| formula | system | method | remark | proportion of sites with a stable charge of -1 [%] | proportion of sites with a stable charge of +1 [%] |
|---|---|---|---|---|---|
| H_i in a-Ga-Zn-O (Ga:Zn = 2:1) | sample of 32 electron-trapping sites, Fermi energy at the conduction band edge | HISS | a learned potential made the glass | 81 | 19 |
| V_O filled by one H in low-density amorphous InGaZnO4 (mass density 4.75 g/cm³) | sample of 24 electron-trapping sites, Fermi energy at the conduction band edge | DD-PBE0 | a learned potential made the glass; not checked against measurements | 88 | 12 |
| H_i in a-Ga-Zn-O (Ga:Zn = 1:2) | sample of 28 electron-trapping sites, Fermi energy at the conduction band edge | DD-PBE0 | a learned potential made the glass | 79 | 21 |